Computed values

Crystal, Symmetry, Case, Functional, Remark, Electron work function [eV]
(001)-oriented Sn₂PdMg₂ surface, I4₁/amd, 4.9 Å thick, GGA-PBEsol, doubtful, 3.9
(100)-oriented CoIr₃Ru surface, C2/m, 9.7 Å thick, vdW-DF2, -, 4.9
Ga₂Ni₂Sr, -, "slab cut parallel to the (101) plane, ~12 Å thick, indexed on the ordered crystal's axes, outermost Ga replaced by Si", GGA-PBEsol, -, 4.3
(100)-oriented AlCu₂Ag surface, Pmmn, 4.3 Å thick, r2SCAN meta-GGA, -, 4.5
(110)-oriented Al₂Co₃Mg surface, P4/mmm, 4.0 Å thick, GGA-PBEsol, -, 4.1
(110)-oriented RuWTaTi surface, P4mm, 17.7 Å thick, DFT-LDA, -, 4.8
AuNiPdTi, -, "slab cut parallel to the (100) plane, approx. thickness 8 Å, Cu instead of the outermost Au", r2SCAN meta-GGA, "doubtful: the cells may be in different spin or electronic states, so their differences needn't come from the stated change", 4.3
(100)-oriented IrRu₃Hf₄ surface, I4/mmm, 9.1 Å thick, HSE06 hybrid DFT, -, 4.5